Simulation summary

Al7N5P2 [R3m] by r2SCAN -> ρ 2.991 g/cc, mean nearest-neighbour (NN) spacing 1.950 Å, cell parameter a 3.262 Å, cell parameter along the c axis 57.99 Å, average distance from the Al site to the atoms in its nearest-neighbour shell 1.950 Å